At the r²SCAN+rVV10 on r²SCAN geometries level, one impact of a neutral 50 eV Ar atom on Br/Si(100)-(2×1) (two Br per dimer, one on each atom) (incident along the normal, aimed at a point 0.1 Å from the highest atom, which is Br, on a line that passes 0.10 Å from Br 2.1 Å above the top and 0.70 Å from Si at the top, slab at 0 K) (remark: not checked against measurements; one trajectory, not a mean) shows a net energy change of the relaxed slab plus any departed species at rest, relative to the pristine slab and the free projectile of 6.47 eV.